Fe9Ti7O24 (iron titanium oxide) in P1; HSE06, on the structure from r²SCAN+U+rVV10; electronic dielectric constant 5.83
ν-DyBO3 in P-1; r²SCAN0; electronic dielectric constant 3.15; frequency of the lowest-lying optic mode at the zone centre 82 cm-1; wavenumber of the highest vibrational mode at the Brillouin zone center with TO–LO splitting 1532 cm-1
CdMoTeO6 in P-421m; DFT (r2SCAN); electronic dielectric constant 4.41; frequency of the lowest-lying optic mode at the zone centre 41 cm-1; wavenumber of the highest vibrational mode at the Brillouin zone center with TO–LO splitting 979 cm-1; out-of-plane static relative permittivity εr 7.24
SrV3O7 (strontium vanadium oxide) in Pmmn; HSE06, on the structure from r²SCAN+U; electronic dielectric constant 3.50
MnInAlS4 (manganese indium aluminum sulfide) in Pnma; PBEsol+U, on the structure from r²SCAN; electronic dielectric constant 7.38
Ca3Nb2O8 (calcium niobium oxide) in I41/a; DFT (r2SCAN); electronic dielectric constant 4.09; frequency of the lowest-lying optic mode at the zone centre 91 cm-1; wavenumber of the highest vibrational mode at the Brillouin zone center with TO–LO splitting 829 cm-1
CsRb2LuTe3 in C2/m; HSEsol; electronic dielectric constant 3.60; frequency of the lowest-lying optic mode at the zone centre 23 cm-1; wavenumber of the highest vibrational mode at the Brillouin zone center with TO–LO splitting 186 cm-1
β-CuB4O7; HSE06, on the structure from r²SCAN+U; electronic dielectric constant 3.23
Li2Ga7 in Cm; DFT (r2SCAN); electronic dielectric constant 25.61; frequency of the lowest-lying optic mode at the zone centre 68 cm-1; wavenumber of the highest vibrational mode at the Brillouin zone center with TO–LO splitting 382 cm-1
pseudowollastonite-type SrSiO3; DFT (r2SCAN); electronic dielectric constant 2.64; frequency of the lowest-lying optical mode 89 cm-1; wavenumber of the highest vibrational mode at the Brillouin zone center with TO–LO splitting 1148 cm-1
Sc2Si2O7 in P21/c; DFT (r2SCAN); electronic dielectric constant 3.37; frequency of the lowest-lying optic mode at the zone centre 97 cm-1; wavenumber of the highest vibrational mode at the Brillouin zone center with TO–LO splitting 1237 cm-1
Ba3Al3N5 (barium aluminum nitride) in P-1; DFT (r2SCAN); electronic dielectric constant 5.68; frequency of the lowest-lying optic mode at the zone centre 59 cm-1; wavenumber of the highest vibrational mode at the Brillouin zone center with TO–LO splitting 766 cm-1; mean polar phonon frequency 121 cm-1